Computed values

| formula | system | method | remark | quadrupole coupling C_Q of ⁷¹Ga [MHz] |
|---|---|---|---|---|
| low-density non-crystalline InGaZnO₄ (mass density 4.75 g/cm³) | Ga atom (bonded to 4 O; 3.66 Å from the defect) at interstitial H (charge -1; as H on metal; nearest metals In at 1.8 Å, Ga at 3.0 Å, Ga at 3.0 Å, In at 3.0 Å and Zn at 3.1 Å) | HSE06 on r2SCAN geometries | such values missed their lab check; a learned potential made the glass; usually not the lowest form at this charge | 20.7 |